DFT results

At the DFT-r2SCAN level, a Zn atom (neighbours O at 1.80, 1.82 and 2.12 Å; nearest metal Zn at 2.80 Å; 2.61 Å from the defect) at an O vacancy (charge +1; the missing O was bonded to 2 Ga and 2 Zn; nearest metals Zn at 1.8 Å, Ga at 2.1 Å, Ga at 2.4 Å, Zn at 2.6 Å and Ga at 3.1 Å) in a-InGaZnO4 at a low density of 5.53 g/cm³ (remark: not checked against measurements; a learned potential made the glass; the isotropic part lacks core polarization; this form is never the stable one in HSE06) shows an a_iso(⁶⁷Zn) of -7.2 MHz, a principal value of A(⁶⁷Zn) with the smallest magnitude of -6.6 MHz, a principal value of A(⁶⁷Zn) with the second-largest magnitude of -6.7 MHz and a zinc-67 principal hyperfine parameter A of largest magnitude of -8.2 MHz.